A surface Al atom (bonded to 3 N, and to Cl of the adsorbate; 1.8 Å below the adsorbate-free surface's top heavy atom; one of 2 alike) beside intact adsorbed BCl3 on AlN(0001) with 3/4 ML of F (1 ML = one per top-layer Al atom) (at a coverage of 1.00/nm²) was studied in PBEsol ΔSCF on r2SCAN+rVV10 geometries (remark: its lab check passed, but had no case like this; the slab has an unscreened polarization field; the slab's own field lowers the top's lines by roughly 0.55 eV against the substrate's; a bond of the surface opens), where its E<sub>B</sub>(Al 2p3/2) − E<sub>B</sub>(substrate Al 2p3/2) equals 0.25 eV.
A surface Al atom (bonded to 4 O, and to N of the adsorbate; 1.8 Å below the adsorbate-free surface's top heavy atom) beside intact adsorbed Hf(NEtMe)4 on amorphous Al<sub>2</sub>O<sub>3</sub> surface at a coverage of 7.2 OH per nm² (at a coverage of 0.45/nm²) was studied in HSE06 ΔSCF on r2SCAN+rVV10 geometries (remark: its lab check passed, but had no case like this; one small patch, and a learned potential made the glass; the surface is metastable, as it has a lower form; at best metastable, as a reacted form is lower), where its E<sub>B</sub>(Al 2p3/2) − E<sub>B</sub>(substrate Al 2p3/2) equals 0.24 eV.
Within HSE06 ΔSCF on r2SCAN+rVV10 geometries, an Al atom (bonded to 2 C and Cl, and to O of the surface) of intact adsorbed AlMe2Cl on pristine (001) facet of m-HfO<sub>2</sub> (at a coverage of 0.95/nm²) (remark: not checked against measurements; the surface is metastable, as it has a lower form; a bond of the surface opens) is found to have an Al 2p3/2 core-level shift with respect to Al bound to 2 C and Cl in gaseous dimethylaluminum chloride of -1.87 eV.